Simulation summary

freestanding (001)-oriented tetragonal HfO₂ (P42/nmc) thin film with a thickness of 8 cation layers, indexed on a 3.6 × 3.6 × 5.2 Å cell, with 2 H2O taken up on each face per 25 Å² cell | r²SCAN+rVV10 (remark: not checked against measurements; it may have no barrier to the lower form; only metastable) | relative change in interlayer spacing from the bulk value for cation layers 1 and 2 (layer 1 at the surface, mean of the two faces): -1.2 % | relative change in interlayer spacing from the bulk value for cation layers 2 and 3 (layer 1 at the surface, mean of the two faces): -1.0 % | relative change in interlayer spacing from the bulk value for cation layers 3 and 4 (layer 1 at the surface, mean of the two faces): -0.6 % | relative change in interlayer spacing from the bulk value for cation layers 4 and 5 (layer 1 at the surface, mean of the two faces): -0.5 %
a free-standing (010) film of 6 cation layers cut from monoclinic (P21/c) Hf0.5Zr0.5O2, Hf and Zr in alternate planes, bare | r²SCAN+rVV10 (remark: this method missed its lab check) | relative change in interlayer spacing from the bulk value for cation layers 1 and 2 (layer 1 at the surface, mean of the two faces): -8.1 % | relative change in interlayer spacing from the bulk value for cation layers 2 and 3 (layer 1 at the surface, mean of the two faces): 1.9 % | relative change in interlayer spacing from the bulk value for cation layers 3 and 4 (layer 1 at the surface, mean of the two faces): -0.7 %
free-standing (100) slab of antipolar orthorhombic (Pbca) ZrO₂ with 6 cation layers, indexed on a 10.1 × 5.3 × 5.1 Å cell, in-plane lattice relaxed, with areas as cut, bare | r²SCAN+rVV10 (remark: this method missed its lab check) | relative change in interlayer spacing from the bulk value for cation layers 1 and 2 (layer 1 at the surface, mean of the two faces): -2.5 % | relative change in interlayer spacing from the bulk value for cation layers 2 and 3 (layer 1 at the surface, mean of the two faces): 0.1 % | relative change in interlayer spacing from the bulk value for cation layers 3 and 4 (layer 1 at the surface, mean of the two faces): -0.4 %